Computed values

compound, case, functional, remark, quadrupole coupling C_Q of ¹⁷O [MHz]
amorphous InGaZnO4, "O atom (bonded to 3 Ga; 2.99 Å from the defect) at an O vacancy holding two H (charge +2; as one H on metal and a hydroxyl; the missing O was bonded to 1 In, 1 Ga and 1 Zn; nearest metals Ga at 1.8 Å, In at 2.4 Å, Zn at 2.5 Å, Zn at 3.0 Å and Ga at 3.6 Å)", HSE06 on r²SCAN geometries, such values missed their lab check; a learned potential made the glass, 6.31